Simulation summary

compound & space group & functional & result \\
\hline
tetragonal Mn$_2$Pd$_9$In & P4/mmm & r²SCAN & manganese electric field gradient (V$_{zz}$) -0.10 ×10²¹ V/m²; EFG asymmetry (Mn) 0.00; size of the Mn NMR quadrupolar coupling C$_Q$ 0.793 MHz; Mn NQR frequency ν$_{NQR}$ (highest line) 0.238 MHz; indium electric field gradient (V$_{zz}$) 0.21 ×10²¹ V/m²; EFG asymmetry (In) 0.00 \\
orthorhombic TlZnInF$_6$ & Imma & r²SCAN & indium electric field gradient (V$_{zz}$) -5.29 ×10²¹ V/m²; EFG asymmetry (In) 0.66; size of the In NMR quadrupolar coupling C$_Q$ 98.7 MHz; In NQR frequency ν$_{NQR}$ (highest line) 15.9 MHz \\
tetragonal SrMgGe & P4/nmm & r²SCAN & strontium electric field gradient (V$_{zz}$) 2.48 ×10²¹ V/m²; EFG asymmetry (Sr) 0.00; size of the Sr NMR quadrupolar coupling C$_Q$ 18.3 MHz; Sr NQR frequency ν$_{NQR}$ (highest line) 3.04 MHz; magnesium electric field gradient (V$_{zz}$) -0.04 ×10²¹ V/m²; germanium electric field gradient (V$_{zz}$) 3.58 ×10²¹ V/m² \\
orthorhombic ordered SrIn$_{0.75}$Ga$_{0.25}$ & Pmm2 & r²SCAN & gallium electric field gradient (V$_{zz}$) 5.47 ×10²¹ V/m²; EFG asymmetry (Ga) 0.41; size of the Ga NMR quadrupolar coupling C$_Q$ 22.6 MHz; Ga NQR frequency ν$_{NQR}$ (highest line) 11.6 MHz \\
Sc8AsP3Te3 & R-3m & r²SCAN & tellurium electric field gradient (V$_{zz}$) -4.88 ×10²¹ V/m²; EFG asymmetry (Te) 0.21 \\
orthorhombic FeNiCu & Imm2 & r²SCAN & copper electric field gradient (V$_{zz}$) -0.32 ×10²¹ V/m²; EFG asymmetry (Cu) 0.89; size of the Cu NMR quadrupolar coupling C$_Q$ 1.71 MHz; Cu NQR frequency ν$_{NQR}$ (highest line) 0.962 MHz \\
monoclinic C$_5$H$_5$NCl$_2$ & P2$_1$/m & r²SCAN+rVV10 & nitrogen electric field gradient (V$_{zz}$) 2.25 ×10²¹ V/m²; EFG asymmetry (N) 0.68; size of the N NMR quadrupolar coupling C$_Q$ 1.11 MHz; N NQR frequency ν$_{NQR}$ (highest line) 1.02 MHz \\
K2Cd2Te2Se & C2/m & r²SCAN+rVV10 & tellurium electric field gradient (V$_{zz}$) -13.4 ×10²¹ V/m²; EFG asymmetry (Te) 0.51; selenium electric field gradient (V$_{zz}$) 28.8 ×10²¹ V/m²; EFG asymmetry (Se) 0.07 \\
trigonal BaMnSnF$_6$ & P3 & r²SCAN+U & barium electric field gradient (V$_{zz}$) -7.68 ×10²¹ V/m²; EFG asymmetry (Ba) 0.00; size of the Ba NMR quadrupolar coupling C$_Q$ 43.8 MHz; Ba NQR frequency ν$_{NQR}$ (highest line) 21.9 MHz; manganese electric field gradient (V$_{zz}$) 6.14 ×10²¹ V/m²; EFG asymmetry (Mn) 0.00 \\
RbCuS & Pnma & r²SCAN+rVV10 & rubidium electric field gradient (V$_{zz}$) -3.34 ×10²¹ V/m²; EFG asymmetry (Rb) 0.04; size of the Rb NMR quadrupolar coupling C$_Q$ 10.8 MHz; Rb NQR frequency ν$_{NQR}$ (highest line) 5.40 MHz; copper electric field gradient (V$_{zz}$) -9.48 ×10²¹ V/m²; EFG asymmetry (Cu) 0.04 \\
hexagonal Mg$_6$NiBi$_2$ & P-62m & r²SCAN & nickel electric field gradient (V$_{zz}$) 2.55 ×10²¹ V/m²; EFG asymmetry (Ni) 0.00; size of the Ni NMR quadrupolar coupling C$_Q$ 9.99 MHz; Ni NQR frequency ν$_{NQR}$ (highest line) 5.00 MHz; bismuth electric field gradient (V$_{zz}$) 40.0 ×10²¹ V/m²; EFG asymmetry (Bi) 0.00 \\
trigonal NaLuCu$_2$P$_2$ & P-3m1 & r²SCAN & phosphorus electric field gradient (V$_{zz}$) -0.86 ×10²¹ V/m²; EFG asymmetry (P) 0.00 \\
triclinic C$_{12}$H$_{36}$AgBiI$_{12}$N$_4$ & P-1 & r²SCAN+rVV10 & silver electric field gradient (V$_{zz}$) -15.6 ×10²¹ V/m²; EFG asymmetry (Ag) 0.11; bismuth electric field gradient (V$_{zz}$) -1.62 ×10²¹ V/m²; EFG asymmetry (Bi) 0.82; size of the Bi NMR quadrupolar coupling C$_Q$ 16.6 MHz; Bi NQR frequency ν$_{NQR}$ (highest line) 2.60 MHz \\
ScHf2Cu4Ge4 & Immm & r²SCAN & scandium electric field gradient (V$_{zz}$) 0.20 ×10²¹ V/m²; EFG asymmetry (Sc) 0.33; size of the Sc NMR quadrupolar coupling C$_Q$ 1.06 MHz; Sc NQR frequency ν$_{NQR}$ (highest line) 0.224 MHz; hafnium electric field gradient (V$_{zz}$) 8.62 ×10²¹ V/m²; EFG asymmetry (Hf) 0.63 \\
orthorhombic K$_2$CaMgP$_2$ & Ibam & r²SCAN+rVV10 & phosphorus electric field gradient (V$_{zz}$) -2.50 ×10²¹ V/m²; EFG asymmetry (P) 0.99 \\
orthorhombic Sm(SeO$_3$)Cl & Pnma & r²SCAN & selenium electric field gradient (V$_{zz}$) -36.1 ×10²¹ V/m²; EFG asymmetry (Se) 0.17; chlorine electric field gradient (V$_{zz}$) 4.70 ×10²¹ V/m²; EFG asymmetry (Cl) 0.38; size of the Cl NMR quadrupolar coupling C$_Q$ 9.29 MHz; Cl NQR frequency ν$_{NQR}$ (highest line) 4.76 MHz \\